DFT results

According to PBEsol, tetragonal intermetallic Ti2TaZn (P4/mmm) has a ΔH_f of -0.08 eV atom⁻¹.
According to N12, monoclinic Cd2Hg2SeS2Te (Pm) has a ΔH_f of -0.30 eV atom⁻¹.
At the r2SCAN level, rhombohedral Cs3TeO3F3 (R3) shows a cell volume per atom of 21.6 Å³/atom.
At the PET-OMat-S (machine-learned potential) level, trigonal tantalum titanium vanadium carbide TaTi4VC3 (P3m1) shows a bulk modulus B of 159 GPa.
According to LDA, trigonal cesium lead bismuth iodide CsPbBiI6 (P312) (remark: doubtful: it relaxed to a cell whose proportions differ from the given one's by over 8%) has a cell volume per atom of 47.2 Å³/atom.
According to PBEsol, YScPd2 (Fm-3m) has a ΔH_f of -0.85 eV atom⁻¹.
At the HSE06 level, wurtzite MgSe (P63mc) (-4.5% biaxial strain in the (10-10) plane, other dimensions held) shows a lowest optical-branch frequency at the BZ center (negative for an imaginary mode) of 49.10 1/cm.
At the HSE06 level, CeFeGe3 (I4mm) (+1% uniaxial strain along [001]) shows a theoretical band-gap energy of 0.00 eV. In the lab, unstrained CeFeGe3 (BaNiSn3 type, I4mm) shows a band gap of 0 eV (a metal, no gap).